First-principles data

tetragonal Sc4O3 (I4/mmm, No. 139), nonmagnetic calculation by r²SCAN => formation energy per atom -2.67 eV per atom
Nd2GeO5 (P21/c) by r²SCAN => formation energy per atom -3.07 eV per atom
tetragonal K2ZnTiSe4 (I-42m, No. 121) by GGA-PBEsol => formation energy per atom -1.04 eV per atom
monoclinic ZnTi2MoO8 (P2/c, No. 13) by r²SCANh => formation energy per atom -2.66 eV per atom
Ca3Hf5N8 (R-3m) by r²SCAN => formation energy per atom -1.83 eV per atom
tetragonal LiInP2 (P-42_1m, No. 113) by r²SCAN+rVV10 => formation energy per atom -0.42 eV per atom
RuBe2Al4 (Cmmm) by GGA-PBEsol => formation energy per atom -0.26 eV per atom
rhombohedral LiSr4CeCd4As7 (R3m, No. 160), nonmagnetic calculation by r²SCAN => formation energy per atom -1.02 eV per atom